{"compound": "MnFe2Ni3", "space_group": "Pmmm", "system": "(110) surface, 6.1 Å film", "method": "DFT-PBEsol", "density of states within about 0.2 eV of the Fermi level [states/eV per atom]": 0.949, "spin polarisation near the Fermi level [%]": -47.24, "largest spin moment on one atom [μB]": 3.443}
{"compound": "Al₂LiPd", "space_group": "Fm3̄m", "system": "point defect Ag_{Li}, 1 of 8 replaced", "method": "rSCAN", "remark": "doubtful", "substitution energy [eV]": 1.13}
{"compound": "B1 potassium chloride", "method": "DFT-PBEsol", "lattice constant a [Å]": 6.247, "density [g/cm³]": 2.031, "mean distance to the nearest neighbour [Å]": 3.124, "mean distance from Cl to its 6 nearest neighbours [Å]": 3.124, "experimental value": "a = 6.28 Å (298 K, x-ray diffraction), density 1.984 g/cm³ (cubic, specific gravity)"}
{"compound": "PdNi2", "space_group": "P-3m1", "method": "DFT-PBEsol", "remark": "doubtful", "density of states within about 0.4 eV of the Fermi level [states/eV per atom]": 1.499}
{"compound": "Al₃GaN₂P₂", "space_group": "P3m1", "method": "PET-OMAD-S (machine-learned potential)", "volume [Å³ per atom]": 15.2}
{"compound": "Cd₅HgS₆", "space_group": "Cm", "system": "point defect V_{Cd}⁰ (site 1 of 5), 24-atom host supercell", "method": "DFT-PBEsol", "remark": "doubtful", "net spin moment of the cell [μB]": 0.281, "largest spin moment on one atom [μB]": 0.044}
{"compound": "zincite (zinc oxide)", "system": "(101̄0) facet, 11.2 Å thick", "method": "DFT-PBE", "calculated band gap [eV]": 1.15, "experimental value": "bulk ZnO (P63mc): band gap 3.35 eV (300 K)"}
{"compound": "rutile vanadium dioxide", "space_group": "P4₂/mnm", "system": "(001) facet, 7.1 Å thick", "method": "PET-OMat-S (machine-learned potential)", "surface energy [J/m²]": 1.52}
{"compound": "HfTiBN", "space_group": "R3m", "method": "DFT-PBEsol", "density of states within about 0.4 eV of the Fermi level [states/eV per atom]": 0.251}
{"compound": "α-ZrSi", "space_group": "Pnma", "system": "(100) surface, 13.9 Å film", "method": "DFT-PBEsol", "work function [eV]": 2.71}
{"compound": "In₂SeTe", "space_group": "R3m", "method": "MACE-MPA-0+D3(BJ) (machine-learned potential)", "lowest optical phonon at the zone centre (negative if imaginary) [cm⁻¹]": 18.21}
{"compound": "MgO", "space_group": "P42/mnm", "system": "Ga substituting for Mg, 1 in 16", "method": "DFT-PBEsol", "remark": "doubtful: it includes the strain energy of another functional's geometry", "substitution energy [eV]": 2.44}
{"compound": "SnGeSiN4", "space_group": "Pm", "system": "V substituting for Sn (site 1 of 2), 1 in 4", "method": "HSEsol", "calculated gap between filled and empty levels [eV]": 2.087, "net spin moment of the cell [μB]": 1, "largest spin moment on one atom [μB]": 0.727}
{"compound": "Mo₄S₃Te₅", "system": "2D sheet", "method": "DFT-PBEsol", "density of states within about 0.4 eV of the Fermi level [states/eV per atom]": 0.345}
{"compound": "Al5InTe3Se3", "system": "sheet", "method": "DFT (LDA)", "remark": "doubtful: it includes the strain energy of another functional's geometry", "energy of formation [eV per atom]": -0.42}
{"compound": "Sr4Ca4Sn3Ge", "space_group": "Pm", "method": "revTPSS", "mean electron mass [electron masses]": 0.22}
{"compound": "AlGa₅P₆", "space_group": "Cm", "system": "(010) facet, 17.5 Å thick", "method": "DFT-PBEsol", "remark": "doubtful: it includes the strain energy of another functional's geometry", "surface energy [J/m²]": 0.89}
{"compound": "Sb2SeTe2", "system": "sheet, under +0.75% of biaxial strain in its plane", "method": "LAK", "remark": "doubtful", "electron affinity [eV]": 4.54}
{"compound": "Bi₄GeSnTe₈", "space_group": "Cm", "system": "2D sheet, 1 monolayer", "method": "r2SCAN+D3(BJ)", "mean distance to the nearest neighbour [Å]": 3.016, "height between the outermost atoms [Å]": 11.45, "lattice constant a [Å]": 4.333, "lattice constant b [Å]": 7.512}
{"compound": "Ga2TeSe", "space_group": "P3m1", "system": "neutral Ga vacancy (site 4 of 8), 48-atom cell, from the pure elements", "method": "PET-MAD-S 1.6+D3(BJ) (machine-learned potential)", "defect formation energy [eV]": 1.89}
{"compound": "Ge₂SSe", "space_group": "Pmc2₁", "system": "2D sheet, 2L", "method": "HSE06@PBE", "remark": "doubtful", "electron affinity [eV]": 3.19}
{"compound": "InN₄ScY₂", "space_group": "I4/mmm", "system": "(100) facet, 7.2 Å thick", "method": "DFT (LDA)", "remark": "doubtful: the gap is so narrow that the bands may be crossed or inverted", "calculated smallest direct gap [eV]": 0.137}
{"compound": "wurtzite InN", "space_group": "P63mc", "method": "PET-OMat-S (machine-learned potential)", "energy of formation [eV per atom]": 0.03, "experimental value": "formation enthalpy -17 kJ/mol, or -0.0881 eV/atom"}
{"compound": "Ti2BC", "system": "(100) film, about 9 Å thick (on the ordered crystal's own axes), with Zr for the outermost Ti", "method": "DFT-PBE", "work function [eV]": 3.10}
{"compound": "PbSiGe2", "space_group": "P-4m2", "system": "Bi substituting for Ge, 1 in 16", "method": "DFT-PBEsol", "substitution energy [eV]": 0.74}
{"compound": "AlN₃Sc₂", "system": "(001)-oriented film, thickness ≈ 13 Å", "method": "DFT-PBE", "lattice constant a [Å]": 3.126, "mean distance to the nearest neighbour [Å]": 2.075, "height between the outermost atoms [Å]": 10.70}
{"compound": "titanium monosilicide (TiSi)", "space_group": "Cmmm", "system": "point defect Hf_{Ti}, 1 of 16 replaced", "method": "BLYP", "remark": "doubtful: it includes the strain energy of another functional's geometry", "substitution energy [eV]": 0.22}
{"compound": "anti-CdCl2-type cesium oxide", "system": "(112̄0) facet, 6.2 Å thick", "method": "DFT-PBE", "calculated band gap [eV]": 0.79, "experimental value": "bulk Cs2O (R-3m): band gap 2.0 eV (approximate)"}
{"compound": "Mg₃S₄Zn", "space_group": "R3̄m", "method": "DFT-PBEsol", "energy of formation [eV per atom]": -1.25}
{"compound": "β-silicon nitride", "system": "(0001) facet, 7.3 Å thick", "method": "DFT-PBE", "surface energy [J/m²]": 2.69, "experimental value": "Si3N4 (phase not stated): mean surface energy 1.8 J/m² (clean powder surface)"}
{"compound": "HfZr2Se6", "system": "sheet", "method": "r2SCAN+rVV10", "calculated widest gap near the Fermi level [eV]": 0.712, "calculated gap between filled and empty levels [eV]": 0.712}
{"compound": "Br₃ClH₄Sr₄", "space_group": "I4mm", "method": "HSE06@PBE", "calculated band gap [eV]": 5.11}